Calculated properties

NbWCo6 in P-6m2, no. 187 by rSCAN (remark: doubtful: it includes the strain energy of another functional's geometry) → formation energy 0.03 eV atom⁻¹
Sc2Ge2S5 in P-3m1, no. 164 by rev-vdW-DF2 → formation energy -1.26 eV atom⁻¹
SrAl2ZrO6 in R32, no. 155 by DFT-PBE (remark: doubtful: it includes the strain energy of another functional's geometry) → formation energy -3.16 eV atom⁻¹
LiNaBr2 in P4/mmm by PET-OMAD-S (machine-learned potential) → formation energy -1.45 eV atom⁻¹